Calculated properties

At the B2GP-PLYP-D3(BJ)//ωB97X-D3(BJ) level, gaseous GeHEt (name: ethylhydridogermanium) (remark: not checked against measurements) shows a vertical ionization energy of 8.54 eV, an adiabatic ionization energy of 8.12 eV, a vertical electron affinity of 0.70 eV, an adiabatic electron affinity of 0.78 eV and an anion vertical detachment energy of 0.82 eV.
At the r2SCAN-D4//ωB97X-D3(BJ) level, gaseous SiHF2I (name: difluoroiodosilane) (remark: this method's mean absolute error is over its lab check's limit) shows a vertical ionization energy of 10.38 eV.
At the PBE0-D3(BJ)//ωB97X-D3(BJ) level, gaseous FCO (name: fluoroformyl radical) (remark: not checked against measurements) shows a vertical ionization energy of 11.46 eV, a vertical electron affinity of 1.15 eV, an adiabatic electron affinity (the anion is much stretched) of 2.06 eV and an anion vertical detachment energy (the anion is much stretched) of 3.56 eV.
At the r2SCAN-D4//ωB97X-D3(BJ) level, gaseous SCl3 (name: sulfur trichloride) (remark: not checked against measurements) shows a vertical ionization energy of 9.39 eV, a vertical electron affinity of 2.53 eV and an anion vertical detachment energy of 3.94 eV.
At the CCSD(T)//ωB97X-D3(BJ) level, gaseous VF3 (name: vanadium trifluoride) (remark: not checked against measurements; a large triples correction) shows a vertical ionization energy of 10.49 eV and an adiabatic ionization energy of 10.11 eV.
At the B2GP-PLYP-D3(BJ)//ωB97X-D3(BJ) level, gaseous BMe2(SMe) (name: (methanethiolato)dimethylborane) (remark: not checked against measurements) shows a vertical ionization energy of 9.38 eV and an adiabatic ionization energy of 8.92 eV.
At the B2GP-PLYP-D3(BJ)//ωB97X-D3(BJ) level, gaseous Si(O)Me (name: methyloxosilicon) (remark: not checked against measurements) shows a vertical ionization energy of 8.86 eV, an adiabatic ionization energy of 8.10 eV, a vertical electron affinity of 1.51 eV, an adiabatic electron affinity of 1.80 eV and an anion vertical detachment energy of 1.96 eV.
According to CCSD(T)//ωB97X-D3(BJ), gaseous Mo(Me-amd) (name: (N,N'-dimethylacetamidinato)molybdenum) (remark: not checked against measurements) has a vertical ionization energy of 5.75 eV, an adiabatic ionization energy of 5.27 eV and a vertical electron affinity of 0.31 eV.